DFT results

With HSE06, we obtain for a C dangling bond (backed by three Si) near the interface of SiO2 on the polar faces of 4H-SiC (model 2) (0.9 Å into the 4H-SiC from interface 2, the C face, (000-1), of 4H-SiC against SiO2) (remark: one site in one model; this method failed its lab check) a thermodynamic transition level ε(0/-1) relative to the 4H-SiC valence band maximum of 1.70 eV.